Computed values

- the reaction BH3* → BH2* + H* on Mo(110) precovered with 8.9 Cl per nm², 1.12 nm² cell: optB88-vdW//rev-vdW-DF2 (remark: not checked against measurements; the layer rearranges into a higher form than its reference, and a lower one may exist) reaction energy at infinite separation of the adsorbed species -0.19 eV
- m-hafnium(IV) oxide, nearest-neighbor F_O–F_O pair, lowest-energy structure taken separately for each charge: DD-r2SCAN (remark: the supercell may bias an open shell's anisotropy; not checked against measurements) lowest diagonal component of the elastic dipole tensor in its principal axes, for charge state -1 and a Fermi level at the valence band edge (positive if it swells the crystal) -6.4 eV, elastic dipole tensor, middle principal component, q = -1, EF at VBM, positive if the defect expands the lattice 2.0 eV, largest eigenvalue of the defect force-dipole tensor at charge -1, with the Fermi level at the valence band edge (positive when the defect expands the lattice) 3.3 eV
- elemental silicon, Co_i center, spin-polarized, total moment 2 μB at charge state +1 and 1 μB at charge state 0: HSE06 (remark: the spin is unsure) total mass-weighted distortion ΔQ (+1/0) 1.99 amu^½ Å, maximum atomic displacement between charge states +1 and 0 0.22 Å
- a-SiO2, surface OH number density = 4.1 per nm², etch step (*O)SiF3 + HF(g) → *OH + SiF4(g) (HF breaking the last Si-O back bond, with a neighbouring group of the surface as the proton's relay; once the site has reacted with 2 HF), initial bond lengths at one Si site: Si–F 1.56, 1.57, 1.57 Å, Si–O 1.60 Å, cell area 1.45 nm²: ωB97M-V//r2SCAN+rVV10 with a CCSD(T) cluster correction (remark: r2SCAN+rVV10 missed its lab check on barriers; a lower path may exist; one patch of a glass that a learned potential made; one site of one small amorphous model; the surface is metastable, as it has a lower form) intrinsic activation energy (relative to the adsorbed reactant) 1.00 eV, energy of the transition state relative to the isolated reactants 0.44 eV, reverse activation energy from the adsorbed products 0.90 eV
- a-InGaZnO4 obtained at a quenching rate of 270 K ps⁻¹, O atom (bonded to 2 In, 1 Ga and 1 Zn; to 1 In and 3 Zn without the defect; 2.76 Å from the defect) at an O vacancy holding one H (charge -1; as H on metal; the missing O was bonded to 1 In and 3 Zn; nearest metals In at 1.6 Å, In at 1.8 Å, Zn at 2.0 Å, Zn at 3.6 Å and In at 3.9 Å): LAK on r2SCAN geometries (remark: such values missed their lab check; a learned potential made the glass; metals trap two of the electrons, and in HSE06 such forms are almost never as stable as charge +1; includes a lasting rearrangement of the glass) C_Q(¹⁷O) 2.87 MHz
- removal of the CH3C(CH)C(CH2)CH3 ligand from adsorbed Ru(CH3C(CH)C(CH2)CH3) on Ru(10-15) to form Ru* + CH3C(CH)C(CH2)CH3*: harmonic transition-state theory on r2SCAN+rVV10//rev-vdW-DF2 (remark: the same calculation in rev-vdW-DF2 missed its lab check on barriers; no saddle was found on the path) log10 kf(200 °C) in s⁻¹ 5.3, log10 kf(300 °C) in s⁻¹ 6.9, log10 kf(400 °C) in s⁻¹ 8.0, log10 of the reverse rate coefficient in s⁻¹ per surface site at 300 °C, for unit coverages of the reacting species 6.6
- Ir(MeCp)(chd) adsorbed on Ir(111), chd: 1,3-cyclohexadiene: optB88-vdW//rev-vdW-DF2 (remark: the same calculation in rev-vdW-DF2 missed its lab check on binding energies) ΔG of adsorption at 200 °C and a pressure of 10 Pa, harmonic adsorbate model 0.13 eV, ΔG of adsorption at 300 °C and a pressure of 10 Pa, harmonic adsorbate model 0.43 eV, ΔG of adsorption at 400 °C and a pressure of 10 Pa, harmonic adsorbate model 0.72 eV
- electron-attachment-induced cleavage of vapor-phase MoSCl4 into neutral MoSCl3 and the atomic chlorine anion: B2GP-PLYP-D3(BJ)//ωB97X-D3(BJ) (remark: not checked against measurements) minimum energy thermochemically required for the reaction at 0 K -1.05 eV
- gas-phase dipolar dissociation e⁻ + ReO3(NH2) → ReO3⁻ + NH2⁺ + e⁻: r2SCAN-D4//ωB97X-D3(BJ) (remark: not checked against measurements) minimum energy thermochemically required for the reaction at 0 K 11.88 eV
- H_i defect in amorphous In-Zn oxide, cation ratio In:Zn = 1:1, realization no. 4 of the 162-atom cell, electron chemical potential at the CBM, atomic reference ½H2: HSE06 (remark: a learned potential made the glass; not checked against measurements) formation energy at the most stable site in charge state -1 (hydride only at charge -1) 0.87 eV
- gaseous AlMe(NMe2)2, name: bis(dimethylamido)(methyl)aluminium: ωB97M-V//ωB97X-D3(BJ) N 2p contribution to the hole orbital after ionisation without geometry relaxation 76 %, H 1s contribution to the hole orbital after ionisation without geometry relaxation 18 %, root-mean-square radius of the orbital emptied on vertical ionisation 2.3 Å
- a free-standing (001) film of 6 cation layers cut from polar orthorhombic (Pca21) ZrO2, polar axis c, 1×2 cell, with 3 × (OH⁻ added on the positive face and H⁺ added on the negative face) per 53 Å² cell: HSE06 on r2SCAN+rVV10 geometries (remark: not checked against measurements; includes the effect of the field from its faces' net charge; rough, as the bare film leaves this phase) formation energy per pair of surface charges from the clean film and H2O (negative when energetically favoured) -1.578 eV